First-principles data

- ZrLaGe in P4/nmm, V_Zr^×, 24-atom cell: GGA-PBEsol density of states within about 0.4 eV of the Fermi level 1.131 states/eV per atom
- HfPt2NiSi4 in Pm, Al substituting for Si (next to 2 Ni), 1 in 16: vdW-DF2 density of states within about 0.4 eV of the Fermi level 0.369 states/eV per atom
- Ni6PtCo in P-6m2, H_i^×, 24-atom cell: rev-vdW-DF2 density of states within about 0.4 eV of the Fermi level 1.488 states/eV per atom, spin polarisation near the Fermi level -62.14 %, net spin moment of the cell 16.91 μB, largest spin moment on one atom 1.841 μB
- Mo2NbTi in P4/mmm, Pb_Mo, 1 in 16: DFT-LDA density of states within about 0.4 eV of the Fermi level 1.064 states/eV per atom
- Ni4Co3Fe3 in P3m1: r²SCAN density of states within about 0.4 eV of the Fermi level 0.790 states/eV per atom, spin polarisation near the Fermi level -66.12 %, largest spin moment on one atom 2.810 μB
- Cu3Ba4O6Se in Im-3m, Ar_i^×, 28-atom cell: r²SCAN density of states within about 0.4 eV of the Fermi level 0.166 states/eV per atom
- Al3NiRh2Zr2Hf in Cm, V_Al^× (site 1 of 2), 27-atom cell: GGA-PBEsol density of states within about 0.4 eV of the Fermi level 0.583 states/eV per atom
- CdAl5Co6Si3 in C2/m, close pair: GGA-PBEsol density of states within about 0.4 eV of the Fermi level 0.626 states/eV per atom, interaction energy of the pair (negative for attraction) -0.192 eV
- Al9Cu2Pt4 in P-1, Mn_Cu, 1 in 4: GGA-PBEsol density of states within about 0.4 eV of the Fermi level 0.259 states/eV per atom
- Ni3ZrGe2Si2 in Pm, V_Ge^× (10-fold site), 32-atom cell: DFT-LDA density of states within about 0.4 eV of the Fermi level 0.429 states/eV per atom
- Cu4PtCo2 in P1: optB88-vdW density of states within about 0.4 eV of the Fermi level 0.827 states/eV per atom, spin polarisation near the Fermi level -60.16 %, largest spin moment on one atom 1.557 μB
- Al2WTa5C4 in P-3m1: HSE12 density of states within about 0.4 eV of the Fermi level 0.230 states/eV per atom
- La2ZnGa2 in C2/m, neutral Ga vacancy (9-fold site), 30-atom cell: HSE density of states within about 0.4 eV of the Fermi level 0.558 states/eV per atom
- Ni4RhSc in F-43m: GGA-PBEsol density of states within about 0.4 eV of the Fermi level 1.562 states/eV per atom, spin polarisation near the Fermi level -23.75 %, largest spin moment on one atom 0.357 μB
- Hf2AlN MAX phase in P63/mmc, neutral N-on-Al antisite, 32-atom cell: GGA-PBEsol density of states within about 0.4 eV of the Fermi level 0.375 states/eV per atom
- tin ditelluride in P63mc: HSE density of states within about 0.4 eV of the Fermi level 0.312 states/eV per atom
- Ni7Mo in P-6m2, V_Ni^× (site 1 of 3), 24-atom cell: DFT-LDA density of states within about 0.4 eV of the Fermi level 1.368 states/eV per atom
- Cr23C6-type Co23B6, Si_Co (next to 3 B), 1 in 23: r²SCAN density of states within about 0.4 eV of the Fermi level 0.856 states/eV per atom, spin polarisation near the Fermi level -60.74 %, net spin moment of the cell 32.64 μB, largest spin moment on one atom 2.281 μB
- PdAl in P213, Hf substituting for Pd, 1 in 16: GGA-PBEsol density of states within about 0.4 eV of the Fermi level 0.261 states/eV per atom
- Ni7Mn2Y3 in C2/m: SOGGA11 density of states within about 0.4 eV of the Fermi level 0.965 states/eV per atom, spin polarisation near the Fermi level -10.96 %, largest spin moment on one atom 2.725 μB
- Ti4Ir7Si6 in Im-3m, Sc substituting for Ti, 1 in 8: GGA-PBEsol density of states within about 0.4 eV of the Fermi level 0.476 states/eV per atom
- Pd7Y in Fm-3m, Ca_Y, 1 in 4: r²SCAN+SOC density of states within about 0.4 eV of the Fermi level 1.042 states/eV per atom
- V2Ti5HfN4 in Pm, v_Ti^× (site 3 of 5), 36-atom cell: r²SCAN density of states within about 0.4 eV of the Fermi level 0.577 states/eV per atom
- ordered Sn0.25Ge0.75 in P3m1, Sn_Ge^× (site 5 of 6), 32-atom cell: GGA-PBEsol density of states within about 0.4 eV of the Fermi level 0.173 states/eV per atom
- Hf5Te8 in C2/m, Br substituting for Te (site 1 of 3), 1 in 16: HSE density of states within about 0.4 eV of the Fermi level 0.371 states/eV per atom
- In4Ba9 in P-1: GGA-PBEsol density of states within about 0.4 eV of the Fermi level 1.135 states/eV per atom
- VTi2Zr2N5 in R-3m, Hf_Zr, 1 in 8: HSE (remark: doubtful: the cells may differ in a second way, such as a distortion that only some of them made, so their differences needn't come from the stated change) density of states within about 0.4 eV of the Fermi level 0.308 states/eV per atom
- Al4TaTi in Cmcm: MS-PBEl density of states within about 0.4 eV of the Fermi level 0.422 states/eV per atom
- USiSe in I4/mmm, Bi_Se, 25% Bi: r²SCAN density of states within about 0.4 eV of the Fermi level 0.842 states/eV per atom, spin polarisation near the Fermi level 60.66 %, net spin moment of the cell 7.145 μB, largest spin moment on one atom 1.967 μB
- Pd3Pt3GeSi2 in P3, O_i^×, 27-atom cell: LAK density of states within about 0.4 eV of the Fermi level 0.281 states/eV per atom
- W3Ta3C2N4 in P3m1, V_C^× (next to 6 W), 48-atom cell: HSE density of states within about 0.4 eV of the Fermi level 0.134 states/eV per atom
- L12 ZrAl3 in Pm-3m: GGA-PBEsol density of states within about 0.4 eV of the Fermi level 0.451 states/eV per atom